Computed values

r2SCAN+rVV10 run on AgAsIn2Se2 (I-4m2, No. 119) finished: Debye sound velocity = 1.88 km s⁻¹, maximum speed of sound in any direction = 3.89 km s⁻¹, lowest elastic wave velocity along any direction = 1.33 km s⁻¹, acoustic impedance Z (polycrystal) = 20.9 MRayl, Cahill minimum thermal conductivity κ_min at room temperature = 0.41 W m⁻¹ K⁻¹
r2SCAN+rVV10 run on Ruddlesden–Popper O7Sr3Ti2 (I4/mmm, No. 139), (001)-oriented surface finished: VBM depth below vacuum = 4.1 eV